Computed values

Calculations on a surface Al atom (bonded to 3 O and F, and to Cl of the adsorbate; 3.0 Å below the adsorbate-free surface's top heavy atom) beside reacted HfCl4 (split into Cl3Hf (on F and O) and Cl (on Al)) on amorphous Al2O3 with 7.2 F per nm² (coverage 0.90 per nm²) with PBEsol ΔSCF on r²SCAN+rVV10 geometries (remark: its lab check passed, but had no case like this; one small patch, and a learned potential made the glass; the surface is metastable, as it has a lower form; other products may be lower) yield an Al 2p3/2 CLS relative to the substrate component of -0.16 eV.